Calculated properties

silicon, pair made of an O interstitial and a N interstitial, charge 0, spin 1/2, about Cs symmetry, nucleus: Si with 1 N at 1.72 Å and 2 Si at 2.29 Å, with the most spin by HSE (remark: this charge is never the stable one; the isotropic part lacks core polarization) → ²⁹Si principal hyperfine coupling constant (smallest in magnitude) -134 MHz, median-magnitude eigenvalue of A(²⁹Si) -134 MHz, ²⁹Si A-tensor eigenvalue of greatest magnitude -284 MHz
low quartz (silica), pair made of a C-on-O substitution and a C-on-O substitution, charge +1, spin 1/2, about C1 symmetry, nucleus: Si with 2 O at 1.57 Å and 2 C at 1.82 to 1.87 Å, 1.87 Å from the atom with the most spin by HSE (remark: this charge is never the stable one; the isotropic part lacks core polarization) → ²⁹Si principal hyperfine coupling constant (smallest in magnitude) 50.2 MHz, median-magnitude eigenvalue of A(²⁹Si) 50.4 MHz, ²⁹Si A-tensor eigenvalue of greatest magnitude -57.8 MHz
4H-silicon carbide, F-on-C substitution, 4H polytype, charge +2, spin 1/2, on the quasi-cubic site of C, about Cs symmetry, nucleus: Si with 3 C at 1.82 to 1.84 Å, with the most spin, mean of 2 alike by HSE (remark: this charge is never the stable one; the isotropic part lacks core polarization) → ²⁹Si principal hyperfine coupling constant (smallest in magnitude) -64.8 MHz, median-magnitude eigenvalue of A(²⁹Si) -65.8 MHz, ²⁹Si A-tensor eigenvalue of greatest magnitude -159 MHz
beta-silicon nitride, Sb-on-N substitution, charge -3, spin 1/2, on the N site with 3 Si at a mean 1.74 Å, about C1 symmetry, nucleus: Si with 3 N at 1.82 to 1.84 Å and 1 Si at 2.40 Å, 3.04 Å from the atom with the most spin by HSE (remark: this charge is never the stable one; the isotropic part lacks core polarization) → ²⁹Si principal hyperfine coupling constant (smallest in magnitude) -23.3 MHz, median-magnitude eigenvalue of A(²⁹Si) -25.9 MHz, ²⁹Si A-tensor eigenvalue of greatest magnitude -55.2 MHz